Calculated properties

crystal & space group & case & functional & lattice constant a [angstrom] & length of lattice vector c [angstrom] & mean dopant-site bond length (CN = 12) [angstrom] & volume change per atom [%] \\
\hline
L10 AuCu & P4/mmm & Cr substituting for Cu, 1 in 16 & r2SCAN & 2.850 & 3.609 & 2.776 & 0.916 \\